Within r2SCAN meta-GGA, orthorhombic tridymite (silicon(IV) oxide) in C222_1 (at 4.5 gigapascals) is found to have a lowest optical phonon frequency at Γ (imaginary shown as negative) of 57.54 1/cm.